HSE06 run on Hf₂NbN [Cmmm] finished: calculated band-gap energy = 0.00 eV
HSE06 run on ZnSnSb2 [I-42d], -3% uniaxial strain along [110] finished: calculated band-gap energy = 0.36 eV; vs expt.: unstrained ZnSnSb2 (chalcopyrite, I-42d): band gap 0.4 eV (298 K)
HSE06 run on Co₃Ni [P6̄m2] finished: calculated band-gap energy = 0.00 eV
B1WC run on potassium diiodoaurate(I) [C2/m] finished: calculated band-gap energy = 3.94 eV
DD-r2SCANH run on Sr₂HgI₄ [R3̄m] finished: calculated band-gap energy = 5.20 eV
GW (G0W0@HSE06) run on KBO2 [C2/m] finished: calculated band-gap energy = 8.37 eV
HSE06 run on AgZnGaSe₃ [Cm] finished: calculated band-gap energy = 1.10 eV
BEEF-vdW run on YNiAl₂ [P4/mmm] finished: calculated band-gap energy = 0.00 eV
HSE06 run on LaAlSeS [Pm] finished: calculated band-gap energy = 1.56 eV
TASK run on SrO₃ [Aea2], [100], [010] shear strain component = +4.5% finished: calculated band-gap energy = 3.66 eV
PBEsol run on BaPtAs2O8 [C2/m] finished: calculated band-gap energy = 1.53 eV
LDA run on Ta₃W₃Li₄ [Amm2] finished: calculated band-gap energy = 0.00 eV
evGW@r2SCAN run on Ba₃Bi₂O₅Se [P4/mmm] finished: calculated band-gap energy = 0.73 eV
HSE06 run on ordered Sn₀.₅Ge₀.₅S₂ [I4̄], (100) in-plane biaxial strain of +4.5%, no out-of-plane cell relaxation finished: calculated band-gap energy = 3.24 eV
HSE06 run on tellurium [R3̄] finished: calculated band-gap energy = 1.17 eV; vs expt.: Te (hexagonal, P3121): band gap 0.33 eV
rMGGAC run on IrTeBr [P3m1], at the lattice parameters of IrTeCl finished: calculated band-gap energy = 1.49 eV
HSE12 run on HfTiAu2 [P4mm], -2.25% biaxial strain in the (001) plane finished: calculated band-gap energy = 0.00 eV
HSE06 run on TaAgAl [P4/nmm] finished: calculated band-gap energy = 0.00 eV
HISS run on Y₂Sc [Cmcm], at the lattice parameters of La₂Sc (remark: doubtful: it relaxed to a cell whose proportions differ from the given one's by over 8%) finished: calculated band-gap energy = 0.00 eV
HSE03 run on CaLa₂Te₃ [P3̄m1] finished: calculated band-gap energy = 0.00 eV
LDA run on Sc₆Zn₂HgAl₃ [Cmmm] finished: calculated band-gap energy = 0.00 eV
r2SCAN run on SrMg₅As₄ [P3̄m1] finished: calculated band-gap energy = 1.48 eV
LDA run on WN [Pm-3m] finished: calculated band-gap energy = 0.00 eV
HISS run on KSe₈ [I4/mmm] finished: calculated band-gap energy = 0.00 eV